DFT results

crystal  symmetry  system  method  calculated band gap [eV]  experiment
lutetium niobate  P-4m2  at 10 GPa  HSE  2.9  -
half-Heusler HfNiSi  -  at 4 GPa  GW (G0W0 from PBE)  1.3  -
SiGe  Imm2  -  GW (G0W0 from PBE)  1.0  Si0.5Ge0.5 (alloy, amorphous): optical gap = 1.45 eV (film, hydrogenated a-Si,Ge:H, about 50 at.% Ge, glow discharge, Tauc plot)
GeSi5N8  Pm  +1% biaxial strain in the (001) plane  HSE06@PBE  5.4  -
SrAl4  I4/mmm  +0.8% biaxial strain in the (100) plane  r²SCAN  0.0  -
MgMn3Te4  P-4m2  -  HSE  2.8  -
PbCdS2  P3m1  on the lattice of PbCdSe2  PBEsol0  2.6  -
GaScN2  P-4m2  -  WC  1.9  -
Ti2B  Fd-3m  on the lattice of Ti2C  LAK  0.0  -
PbAs2S2Te2  R3m  on the lattice of PbSb2S2Te2  r2SCAN+rVV10  0.0  -
SnZnO2  P4mm  -  HSE06@PBE  2.2  -
TiPtSi  F-43m  -0.5% uniaxial strain along [001]  RPBE  0.8  -